Computed values

Q: What does DFT-LDA give for a neutral S-on-W antisite in a sheet of tungsten disulfide (36-atom supercell, S-rich conditions) (remark: doubtful: it includes the strain energy of another functional's geometry)?
A: The formation enthalpy is 2.7 eV.